Calculated properties

## KCuP2S6 [I4/mcm], no spin
r²SCAN results
E_form: -0.47 eV/atom

## hexagonal ordered Mg0.8Cd0.2S [P6_3/mmc]
r²SCAN+rVV10 results
E_form: -1.46 eV/atom